* 180° domain wall on (100) in ferroelectric orthorhombic Pca2_1 ZrO2 with Hf substituted for Zr at the wall, wall without tetragonal-mode reversal or polar-layer shift, one q = 0 defect per 51 Å² of wall, located at (0, 0, 0) in the non-polar parent cell: r²SCAN+rVV10 smallest Hf bond length, most stable domain-wall configuration 2.03 angstrom, Hf Bader charge at the energetically favored wall site 2.73 e, shortest Hf bond length in the preferred domain 2.03 angstrom, QB(Hf), lower-energy domain 2.73 e